Computed values

bare m-HfO2(001) surface, surface Hf atom (bonded to 5 O, and to N of the adsorbate; 0.8 Å below the adsorbate-free surface's top heavy atom) beside intact adsorbed N2H4, coverage 0.95 per nm² by HSE06 ΔSCF on r2SCAN+rVV10 geometries (remark: its lab check passed, but had no case like this; the surface is metastable, as it has a lower form; less sure for a transition metal in a compound) → Hf 4f7/2 chemical shift referenced to the substrate's own Hf 4f7/2 line 0.17 eV